{"compound": "monoclinic Mo4SSeTe6", "space_group": "Pm", "method": "rev-vdW-DF2", "formation energy [eV/atom]": -0.39}
{"compound": "(110) monoclinic Cr3Te4 surface", "space_group": "C2/m", "system": "3.7 Å film", "method": "PBEsol", "magnetic moment [μB/atom]": 1.43}
{"compound": "LiBr", "system": "(001) film, about 14 Å thick", "method": "PBEsol", "electron affinity [eV]": 1.66}
{"compound": "monoclinic Mo2TiHfSi4", "space_group": "C2/m", "method": "PET-OMat-S (machine-learned potential)", "shear modulus (Hill average) [GPa]": 68.47, "Young's modulus (Hill average) [GPa]": 179.5, "Poisson's ratio (Hill average)": 0.311, "longitudinal speed of sound in a polycrystal [km/s]": 5.933, "transverse speed of sound in a polycrystal [km/s]": 3.108, "elastic Debye temperature [K]": 414.8}
{"compound": "(11-20) rhombohedral AlGaN2 surface", "space_group": "R3m", "system": "6.3 Å film", "method": "WC", "computed band gap [eV]": 1.98}
{"compound": "(11-20) hexagonal IrMo surface", "space_group": "P-6m2", "system": "6.9 Å film", "method": "PBEsol", "mean distance to the nearest neighbour [Å]": 2.607, "distance between the film's outermost nuclei [Å]": 5.354, "shortest distance between two atoms [Å]": 2.580}
{"compound": "orthorhombic W2S3Te", "space_group": "Pmc21", "method": "r2SCAN+rVV10", "hole mass (harmonic mean over directions) [m_e]": 0.865}
{"compound": "monoclinic SnPbBr4", "space_group": "C2/m", "system": "2D sheet, 1 layer", "method": "PBE0@PBE", "computed smallest direct gap [eV]": 4.230}
{"compound": "CoNiSi4", "space_group": "R-3m", "system": "(11-20) surface, 5.7 Å film", "method": "rev-vdW-DF2", "density of states within about 0.2 eV of the Fermi level [states/eV per atom]": 0.574}
{"compound": "trigonal Mo2W", "space_group": "P-3m1", "method": "PBEsol", "density of states within about 0.4 eV of the Fermi level [states/eV per atom]": 0.601}
{"compound": "Zn2GaAl3O8", "space_group": "R-3m", "system": "neutral Zn-on-Al antisite, 28-atom cell", "method": "PBE+U", "net spin moment of the cell [μB]": 0.998, "largest spin moment on one atom [μB]": 0.132}
{"compound": "TiTa2N3", "space_group": "I4/mmm", "system": "(001) surface, 19.5 Å film", "method": "r2SCAN", "remark": "doubtful: it includes the strain energy of another functional's geometry", "surface energy [J/m2]": 1.03}
{"compound": "(11-20) rhombohedral AlInN2 surface", "space_group": "R3m", "system": "6.6 Å film", "method": "LDA", "electron affinity [eV]": 4.43}
{"compound": "TlGaSeTe", "space_group": "R3m", "system": "sheet, 1 layer", "method": "rev-vdW-DF2", "remark": "doubtful", "electron affinity [eV]": 5.10}
{"compound": "monoclinic GeHf5N8", "space_group": "Pm", "method": "HSE06", "computed band gap [eV]": 2.33}
{"compound": "trigonal Cd12S9TeSe2", "space_group": "P31m", "method": "PET-OMat-S (machine-learned potential)", "transverse speed of sound in a polycrystal [km/s]": 1.839, "elastic Debye temperature [K]": 203.9}
{"compound": "ε-W2C", "system": "neutral missing W atom, 27-atom cell, W-rich", "method": "PET-MAD-S 1.6 (machine-learned potential)", "formation energy [eV]": 1.98}
{"compound": "monoclinic TaLa2AsO8", "space_group": "Cm", "method": "PBEsol", "volume [Å³/atom]": 12.7}
{"compound": "(11-20) rhombohedral AlInO3 surface", "space_group": "R3c", "system": "10.4 Å film", "method": "HSE06@PBE", "electron affinity [eV]": 4.64}
{"compound": "YKF4", "system": "thin (11-20)-oriented layer, about 8 Å thick (on the ordered crystal's own axes), with Na for the outermost K", "method": "r2SCAN", "electron affinity [eV]": 0.98}
{"compound": "orthorhombic Sn2SiGeO8", "space_group": "Pmmm", "method": "MACE-MPA-0 (machine-learned potential)", "formation energy [eV/atom]": -1.90}
{"compound": "cubic GaK2CsCl6", "space_group": "Fm-3m", "method": "PET-OMat-S (machine-learned potential)", "remark": "doubtful: the cell and its end members may not have kept one structure", "energy of mixing from Cs3GaCl6 and K3GaCl6 in the Fm-3m structure [meV/atom]": 62.66}
{"compound": "rhombohedral MnSe", "space_group": "R-3m", "system": "Sb atom occupying a Se lattice site, 1 in 14", "method": "PBEsol", "substitution energy [eV]": 1.93}
{"compound": "(100) orthorhombic Cs2NF surface", "space_group": "Imm2", "system": "3.7 Å film", "method": "PBEsol", "surface energy [J/m2]": 0.04}